Simulation summary

1. wurtzite AlN alloyed with B at 4.17% of the cation sites, (0001) film at -3% biaxial strain, one quasi-random Al46B2N48 cell: LDA (remark: the same calculation in r2SCAN+rVV10 missed its lab check) ε$_∞$ perpendicular to c 4.42, ε$_∞$ parallel to c 4.72
2. SiO$_2$(101) (α-cristobalite, OSiMe3: 2.4 nm⁻², OH: 2.4 nm⁻²), surface C atom (bonded to 3 H, and to C of the adsorbate; 1.8 Å above the adsorbate-free surface's top heavy atom) beside reacted 3-hexyne (turned into C7H13 (with CH3 from the slab, on Si)), coverage 0.61 per nm²: HSE06 ΔSCF on r2SCAN+rVV10 geometries (remark: its lab check passed, but had no case like this; one of several forms of this termination; other products may be lower) C 1s BE (vs. E$_{vac}$ of the adsorbate-free surface, one-point calibration to experiment) 289.60 eV
3. F_i in an a-HfO$_2$ stack with Ti$_3$AlC(001) electrodes on both sides, 1.7 Å from the electrode's outer plane at interface 1, 7.2×10¹³ per cm²: HSE06 (remark: one site in one model; includes a false magnetism of the electrode; far spins add noise; not checked against measurements) defect formation energy, E$_F$ set by the metal electrode, μ from the total energy of the F$_2$ molecule -4.33 eV
4. amorphous indium gallium zinc oxide with an atomic ratio of In:Ga:Zn = 1:3:6, Zn atom (bonded to 5 O at 1.98 to 2.47 Å), defect-free, quenched sample 4: LAK on r2SCAN geometries (remark: such values missed their lab check; a learned potential made the glass) ⁶⁷Zn quadrupole coupling constant (C_Q) -13.7 MHz
5. vapor-phase W(CO)$_3$(NH$_3$) splitting into neutral W(CO)$_3$ and NH$_3$ fragments: r2SCAN-D4//ωB97X-D3(BJ) (remark: not checked against measurements) bond dissociation energy (BDE) at 0 K 1.62 eV
6. aqueous cleavage of the Si-O bond of Si(OH)2-O in the ring Si(OH)2O(Si(OH)2O)2 (a cluster model of strained SiO2) by water, 3 further explicit waters, in pure water, associative path: ωB97M-V/SMD//B3LYP-D4 (remark: this method missed its lab check; in ωB97M-V/SMD it lies below a neighboring minimum, so is no barrier from that side) relative Gibbs free energy of TS1 (Si-O bond forming and 2 H transfers, 25 °C, separated reactants set to zero) 72.5 kJ/mol
7. HfO$_2$(001) in the monoclinic phase, hydroxylated with 7.6 bridge-site OH per nm², etch step *Hf + *OH + HI(g) → *Hf-I + H2O(g) (HI turning OH into H2O), 1.06 nm² cell: HSE06-D3(BJ)//r2SCAN+rVV10 (remark: not checked against measurements; a barrierless path may exist) intrinsic barrier from the adsorbed state 0.14 eV, energy of the transition state relative to the isolated reactants -0.42 eV, reverse activation energy from the adsorbed products 0.74 eV, overall barrier including desorption (largest rise from any state to a later one) 1.14 eV
8. gaseous TeO2Cl2⁺, doublet, cation of: dichlorodioxotellurium: ωB97X-D3(BJ) zero point energy (ZPE) 0.207 eV, min. harmonic vib. freq. 103 cm^-1, maximum harmonic vibrational wavenumber 943 cm^-1
9. beta-Ga$_2$O$_3$, (V$_\text{O}$ + H$_\text{i}$) complex, charge +1, on the O site with 3 Ga at 1.84 to 1.94 Å: r²SCAN (remark: such values missed their lab check, which had only other elements; the H fills the vacancy) ΔE$_B$(Ga 2p) w.r.t. perfect bulk (initial-state approx., 1 atom, 1.7 Å from defect center) 0.66 eV, initial-state Ga 2p core-level shift (CLS) in binding energy vs. pristine bulk, mean over 2 atoms 2.2 Å from the defect centre 0.89 eV
10. amorphous Al$_2$O$_3$ with 7.2 OH/nm², MoO2Cl2 adsorbed on a full inhibitor layer of isopropanol (bound by iPrOH + OH* → C3H7O* + H2O; 3.6 per nm²), 1.11 nm² cell: r2SCAN+rVV10 (remark: one patch of a glass that a learned potential made; the slab has a lower form) minimum Cl(molecule)–H(surface) distance 2.05 Å, d$_{min}$(Mo_molecule–O_inhibitor) 2.03 Å, Δz of the precursor's Mo from the undisturbed layer's top heavy atom, positive above it -0.8 Å, adsorbate net charge from Bader analysis -0.22 e
11. gas-phase oxidative addition Ru(C2H5)Cp(CO) + SiH4 → RuH(C2H5)(SiH3)Cp(CO): transition-state theory with Eckart tunneling on ωB97M-V//ωB97X-D3(BJ) (remark: this method missed its lab check on rates; part of the path wasn't followed, so the barrier may be higher; may be far slower at low pressure) log10 of the high-pressure-limit rate constant (cm³ molecule⁻¹ s⁻¹) at 100 °C -19.2, log10 of the high-pressure-limit rate constant (cm³ molecule⁻¹ s⁻¹) at 200 °C -17.7, log10 of the high-pressure-limit rate constant (cm³ molecule⁻¹ s⁻¹) at 300 °C -16.7, log10 of the high-pressure-limit rate constant (cm³ molecule⁻¹ s⁻¹) at 400 °C -16.0
12. Ge3 Ta5 (I4/mcm), r2SCAN structure: HSE06 ballistic-limit conductance per cross-sectional area, current crossing the (001) plane 0.269 ×10¹⁵ S/m², ballistic-limit conductance per cross-sectional area, current crossing the (100) plane 0.226 ×10¹⁵ S/m², ballistic-limit conductance per cross-sectional area, current crossing the (110) plane 0.230 ×10¹⁵ S/m², ballistic-limit conductance per cross-sectional area, current crossing the (101) plane 0.266 ×10¹⁵ S/m², ballistic-limit conductance per cross-sectional area, current crossing the (111) plane 0.263 ×10¹⁵ S/m²
13. surface reaction CCHC(ads) → CHC(ads) + C(ads) on oxygen-covered Rh(111) (13.9 O atoms/nm²), 1.01 nm² cell: optB88-vdW//rev-vdW-DF2 (remark: the same calculation in rev-vdW-DF2 missed its lab check on clean surfaces' barriers; an adsorbed atom has sunk below the surface; the saddle has no imaginary mode on a rigid slab; the surface itself rearranges; the layer rearranges into a higher form than its reference, and a lower one may exist; the barrier may be too low, as DFT didn't follow the whole path) activation barrier for the back reaction starting from separately adsorbed products 1.90 eV
14. gaseous HfF(NH2)⁻, anion of: amidofluorohafnium: ωB97M-V//ωB97X-D3(BJ) ground-state spin multiplicity (2S + 1) 2
15. gas-phase reaction Ti(OMe)4(OMe2) → Ti(OMe)4 + Me2O: PBE0-D3(BJ) Ti-O internuclear distance to the outgoing ligand in the undissociated reactant 2.376 Å, overall Wiberg-Mayer bond order between the leaving ligand and the rest of the complex 0.15, relaxed force constant of the bond that breaks 31 N/m, QTAIM charge of the leaving ligand in the reactant 0.03 e, vertical bond dissociation energy, electronic energy only 65 kJ/mol
16. pristine Cu(111), reaction [C6H5S]* + Ru(tmm)(CO)3 → [C6H5S]Ru(tmm)(CO)2* + CO (Ru(tmm)(CO)3 = tricarbonyl(trimethylenemethane)ruthenium) at a full inhibitor layer of benzenethiol (bound by PhSH → C6H5S* + ½ H2; 5.4 per nm²), 1.48 nm² cell, gas at 10 Pa: transition-state theory on r2SCAN+rVV10 (remark: not checked against measurements; from a constrained structure, not a true saddle; with estimated vibrations) log10 A (s⁻¹), reaction from the adsorbed state, 250 °C 13.0, common logarithm of the forward reaction rate coefficient (per second, from the adsorbed state) at 250 °C -78.5
17. amorphous oxide of In and Zn in the atomic ratio 2:1, In atom (bonded to 6 O; 3.78 Å from the defect) at interstitial H (charge -1; as a hydroxyl; nearest metals Zn at 2.5 Å, Zn at 2.6 Å, In at 2.6 Å, In at 2.6 Å and In at 2.8 Å): HSE06 on r2SCAN geometries (remark: such values missed their lab check, which had only other elements; a learned potential made the glass; it may ionize in a larger cell; metals trap two of the electrons, and in HSE06 such forms are almost never as stable as charge +1; includes a lasting rearrangement of the glass) ¹¹⁵In NMR quadrupolar coupling parameter C_Q -192 MHz
18. Li/1T-SnS$_2$ monolayer with one upper-face S monovacancy (one Li atom, no substrate): RPBE on r2SCAN+rVV10 geometries (remark: the same calculation in r2SCAN+rVV10 missed its lab check) E$_{ads}$ at the most favorable site, referenced to the isolated atom, positive for binding 2.93 eV, transition-state energy relative to the isolated atom, for passage through the sheet -1.17 eV, energy of the most strongly bound site measured from the adatom state on the pristine sheet -0.43 eV, energy of the penetration transition state referenced to the adatom on the pristine sheet 1.32 eV
19. Al1 C1 V2 (P6$_3$/mmc), v$_\text{Al}$ migration, self-diffusion: optB86b-vdW on r2SCAN geometries (remark: not checked against measurements; activation energies built on it missed their lab check) migration barrier within the (001) plane 0.74 eV
20. Pd on Se's site in free-standing monolayer 2H-WSe2: r2SCAN+rVV10 (remark: such values missed their lab check) (0/-) CTL above the VBM 1.79 eV, (0/-) CTL below the CBM -0.09 eV, Fermi-level position of the 0/-1 charge-state transition, with the vacuum level as zero -3.56 eV
21. reaction 2 Co(tmeda)Cl2(g) + SiHCl3(g) + 3 H2(g) → Co2Si(s) + 2 tmeda(g) + 7 HCl(g), tmeda: tetramethylethylenediamine: rev-vdW-DF2 (remark: this method missed its lab check, putting depositions too far uphill) ΔE$_{elec}$ of reaction 2.07 eV, Gibbs free energy change at 200 °C for gaseous reactants and products each at 1 bar -0.13 eV, Gibbs free energy change at 300 °C for gaseous reactants and products each at 1 bar -0.55 eV, Gibbs free energy change at 400 °C for gaseous reactants and products each at 1 bar -0.97 eV
22. gas-phase reaction TaEt5 → TaEt4 + Et: ωB97M-V//PBE0-D3(BJ) BDE at 298 K 222.2 kJ/mol, reaction free energy at 298 K and 1 bar 151 kJ/mol, reaction free energy at 500 K and 1 bar 107 kJ/mol, reaction free energy at 700 K and 1 bar 64 kJ/mol
23. Si(100)-(2×1), with one H on each dimer atom, surface Si atom (bonded to H and 3 Si, and to Ru of the adsorbate; 0.2 Å below the adsorbate-free surface's top heavy atom) beside the adsorbed product of the step Si-H* + Ru(EtCp)(dmpd) → Si-Ru(EtCp)* + Hdmpd (dmpd = 2,4-dimethylpentadienyl), coverage 0.85 per nm²: PBEsol ΔSCF on r2SCAN+rVV10 geometries (remark: its lab check passed, but had no case like this; the product may have lower forms) Si 2p3/2 BE (vs. E$_{vac}$ of the adsorbate-free surface, one-point calibration to experiment) 104.06 eV, Si 2p3/2 BE shift from the substrate signal 0.07 eV
24. gaseous SbOBr3, name: tribromooxoantimony: binary-encounter-Bethe (BEB) theory on Hartree-Fock orbitals with an ωB97M-V threshold (remark: not checked against measurements) total cross section for ionization by electron impact at 12 eV 0.645 Å², total cross section for ionization by electron impact at 15 eV 2.75 Å², total cross section for ionization by electron impact at 20 eV 6.82 Å², total cross section for ionization by electron impact at 30 eV 11.9 Å², total cross section for ionization by electron impact at 50 eV 15.7 Å², total cross section for ionization by electron impact at 70 eV 16.3 Å²
25. the gas-phase dissociative ionization e⁻ + Ru(PhEt)(C4H6) → Ru(C4H6)⁺ + PhEt + 2 e⁻, PhEt: ethylbenzene, ligand: butadiene: ωB97M-V//ωB97X-D3(BJ) (remark: not checked against measurements) thermodynamic threshold (T = 0 K) 9.38 eV
26. Si0.5Ge0.5(100)-(2×1), with one F on each dimer atom, etch step (*Ge)(*GeF)(*Si)SiF + HF(g) → (*GeF)(*Si)SiF2 + *GeH (HF breaking the Si-Ge back bond), at the Si that starts bonded to F at 1.59, Si at 2.35, Ge at 2.39 and Ge at 2.47 Å, whose 2.39 Å bond breaks, 1.22 nm² cell: transition-state theory on r2SCAN+rVV10 (remark: this method missed its lab check on barriers; one random arrangement of the alloy) log₁₀[r(1 Torr, 25 °C)/s⁻¹] for reaction from the gas phase (r per free site) -12.6, log₁₀[r(1 Torr, 250 °C)/s⁻¹] for reaction from the gas phase (r per free site) -5.9, log₁₀[r(1 Torr, 600 °C)/s⁻¹] for reaction from the gas phase (r per free site) -2.2, log base 10 of the per-second reaction rate constant of the adsorbed species at 25 °C -11.9, log base 10 of the per-second reaction rate constant of the adsorbed species at 250 °C -1.5, log base 10 of the per-second reaction rate constant of the adsorbed species at 600 °C 4.1
27. a-InGaZnO$_4$ model prepared by cooling at 3 K/ps, O atom (bonded to 1 In, 2 Ga and 1 Zn; to 1 In, 1 Ga and 1 Zn without the defect; 2.48 Å from the defect) at an O vacancy holding two H (charge 0; as two H on metals; the missing O was bonded to 3 Ga; nearest metals Ga at 1.6 Å, Ga at 2.1 Å, Ga at 2.8 Å, Ga at 2.9 Å and Zn at 3.3 Å): r²SCAN (remark: such values missed their lab check; a learned potential made the glass; includes a lasting rearrangement of the glass) nuclear quadrupole coupling constant C_Q of ¹⁷O 3.76 MHz, quadrupole asymmetry parameter η 0.70
28. N1 Ta2 (P$\bar{3}$1m), Ti$_\text{i}$ center: r²SCAN (remark: not checked against measurements; a lower, disordered structure isn't counted) dissolution energy of Ti, referenced to bulk Ti 6.94 eV
29. Ca2 Pd3 Sb4 (I4/mmm), r2SCAN structure: r2SCAN with spin–orbit coupling ρ₀λ product along a (constant mean free path approximation) 15.2 ×10⁻¹⁶ Ω m², c-axis ρ₀λ figure of merit in the constant-mean-free-path approximation 101 ×10⁻¹⁶ Ω m², product of bulk resistivity and electron mean free path ρ$_{0λ}$ (constant λ, conductivity averaged over directions) 21.2 ×10⁻¹⁶ Ω m²
30. Sn-doped, O-deficient polar orthorhombic Pca2_1 HfO$_2$ with Sn on 3.12% of cation sites and uncompensated vacancies on 1.56% of O sites, stress-free, one quasi-random Hf31SnO63 cell, uniform polarization reversal with the polar and spacer layers swapping roles: LDA (remark: the same calculation in r2SCAN+rVV10 missed its lab check; another path to the same state is lower; real films switch at far lower fields) ideal coercive field from the steepest point of the switching energy profile, forward 20.9 MV/cm, homogeneous-switching coercive field from the path's steepest slope, backward 18.0 MV/cm
31. 4H-SiC:Sb (P63mc, [Sb] = 3.0×10²¹ cm⁻³, 6.25% of Si sites), periodic array of neutral dopants, site beside 4 C (quasi-cubic), at the undoped r2SCAN lattice, site symmetry 3m, no spin-orbit coupling: TASK on r2SCAN geometries (remark: the same calculation in HSE06 missed its lab check; another form is close in energy, and other methods may prefer it; the Fermi level is uncertain) Fermi level position with respect to the valence band edge (E$_F$ − E$_v$) 3.366 eV
32. RuAl (CsCl prototype), Σ3 (112)[1$\bar{1}$0] symmetric tilt grain boundary, Zn on Ru site, substituting on the most open Ru site, one solute atom per 0.87 nm²: r²SCAN (remark: not checked against measurements; the host has moments that may be an artifact) E$_{seg}$ relative to a substitutional site in bulk RuAl (negative if bound) -0.11 eV